Simulation summary

[DFT-HSE06] K2 Pt3 Te4 (Fmmm): theoretical band gap = 1.25 eV
[DD-r²SCANH] Ga1 In1 Li2 Se4 (I-4), +2% uniaxial strain parallel to [001]: theoretical band gap = 3.42 eV
[DFT-HSE06] RhCuTe4 (P2/m), at 4 GPa: theoretical band gap = 0.00 eV
[RS-DDH] Cd2 Na2 S1 Se2 (C2/m): theoretical band gap = 2.56 eV
[DFT-HSE06] Cs2PbBr6 (Fm-3m), on the lattice of Cs2TiBr6: theoretical band gap = 1.39 eV
[MN15] Ba2 La1 Nb1 O6 (R-3): theoretical band gap = 6.40 eV
[AM05] Al1 F4 Hg2 In1 (P1): theoretical band gap = 0.39 eV
[DFT-HSE06] Cl3 I3 La2 (P-6): theoretical band gap = 3.86 eV